Simulation summary

MnCoP (space group Pnma), -2.25% biaxial strain in the (001) plane, other dimensions held
functional: DFT-PBE
remark: doubtful
strain energy per atom: 17.14 meV/atom

FeCoPtNi (space group Pmmm), +5.4% shear strain between [001] and [010]
functional: PET-OMat-S (machine-learned potential)
strain energy per atom: 14.57 meV/atom
σ_shear: 7.011 GPa

ordered ZnSn0.5Ge0.5O3 (space group C2/m), +2% uniaxial strain along [001]
functional: rigid-ion Morse (force field)
strain energy per atom: 3.414 meV/atom
σ (uniaxial, tension positive): 4.654 GPa

ordered MoS0.25Se0.75Te (space group Pm), -2.4% uniaxial strain along [010], other dimensions held
functional: rev-vdW-DF2
strain energy per atom: 6.717 meV/atom
σ (uniaxial, tension positive): -3.991 GPa

MgZn2S2Se (space group P3m1), -3% biaxial strain in the (0001) plane
functional: DFT-PBE
strain energy per atom: 16.29 meV/atom
avg. in-plane stress (+ = tension): -3.938 GPa

β-quartz SiO2, +1.2% uniaxial strain along [1-100]
functional: PET-OMat-S (machine-learned potential)
strain energy per atom: 0.816 meV/atom
σ (uniaxial, tension positive): 1.554 GPa

3R-MoS2, -1.5% biaxial strain in the (0001) plane
functional: SevenNet-l3i5+D3(BJ) (machine-learned potential)
strain energy per atom: 6.979 meV/atom
avg. in-plane stress (+ = tension): -4.443 GPa

Ga-I, +0.5% biaxial strain in the (100) plane
functional: SevenNet-0 (machine-learned potential)
remark: doubtful: it relaxed to a cell whose proportions differ from the given one's by over 8%
strain energy per atom: 0.078 meV/atom
avg. in-plane stress (+ = tension): 0.137 GPa

Li3Hg (space group Fm-3m), -0.8% biaxial strain in the (110) plane
functional: MACE-MPA-0 (machine-learned potential)
strain energy per atom: 0.378 meV/atom
avg. in-plane stress (+ = tension): -0.434 GPa

MoWO6 (space group Amm2), +1.6% biaxial strain in the (001) plane
functional: DFT-PBEsol
strain energy per atom: 6.385 meV/atom
avg. in-plane stress (+ = tension): 4.553 GPa

HgZn2SeTe2 (space group P3m1), +4.5% biaxial strain in the (10-10) plane
functional: PET-OMAD-S (machine-learned potential)
strain energy per atom: 27.60 meV/atom
avg. in-plane stress (+ = tension): 3.355 GPa

CdZnSSe (space group R3m), -0.5% biaxial strain in the (0001) plane
functional: PBEsol+U
strain energy per atom: 0.390 meV/atom
avg. in-plane stress (+ = tension): -0.515 GPa

ordered Ge0.25Si0.75 (space group P3m1), -2% biaxial strain in the (10-10) plane
functional: SevenNet-0 (machine-learned potential)
strain energy per atom: 8.010 meV/atom
avg. in-plane stress (+ = tension): -3.066 GPa

LaYAu2Bi4 (space group P4mm), -2% uniaxial strain along [100]
functional: PET-OMat-S (machine-learned potential)
strain energy per atom: 1.596 meV/atom
σ (uniaxial, tension positive): -0.932 GPa

TiVO3 (space group R3c), +2% biaxial strain in the (10-10) plane
functional: PET-OMat-S+D3(BJ) (machine-learned potential)
strain energy per atom: 6.449 meV/atom
avg. in-plane stress (+ = tension): 4.932 GPa

ordered Sn0.25Si0.75O2 (space group C2/m), -1% biaxial strain in the (010) plane
functional: PET-OMat-S (machine-learned potential)
strain energy per atom: 2.279 meV/atom
avg. in-plane stress (+ = tension): -4.190 GPa

ordered Mg0.1Cd0.1Zn0.8O (space group P3m1), +1% uniaxial strain along [1-100]
functional: MACE-MPA-0 (machine-learned potential)
strain energy per atom: 0.420 meV/atom
σ (uniaxial, tension positive): 1.055 GPa

Sc2Ge2Te5 (space group P-3m1), +3% uniaxial strain along [1-100], other dimensions held
functional: DFT (LDA)
remark: doubtful: it includes the strain energy of another functional's geometry
strain energy per atom: 18.55 meV/atom

GaN, +3% biaxial strain in the (0001) plane
functional: PET-OMAD-S (machine-learned potential)
strain energy per atom: 24.46 meV/atom
avg. in-plane stress (+ = tension): 10.85 GPa

ordered Ta0.25Nb0.75C (space group Cmmm), +2% biaxial strain in the (001) plane, other dimensions held
functional: MACE-MPA-0 (machine-learned potential)
strain energy per atom: 21.54 meV/atom
avg. in-plane stress (+ = tension): 14.36 GPa

ordered Hf0.5Ti0.5GeSi (space group F222), -2.4% biaxial strain in the (001) plane
functional: PET-OMAD-S (machine-learned potential)
strain energy per atom: 15.59 meV/atom
avg. in-plane stress (+ = tension): -6.981 GPa

CoNi2Al3 (space group P4/mmm), +4.5% shear strain between [100] and [001]
functional: MEAM (force field)
strain energy per atom: 9.111 meV/atom
σ_shear: 5.463 GPa

ordered Cd0.5Zn0.5Al2O4 (space group F-43m), +3% uniaxial strain along [110]
functional: MACE-MPA-0 (machine-learned potential)
strain energy per atom: 5.687 meV/atom
σ (uniaxial, tension positive): 5.913 GPa

alpha-SnO (space group P4/nmm), +1.5% biaxial strain in the (001) plane, other dimensions held
functional: PBE+D3(BJ)
strain energy per atom: 3.649 meV/atom
avg. in-plane stress (+ = tension): 2.476 GPa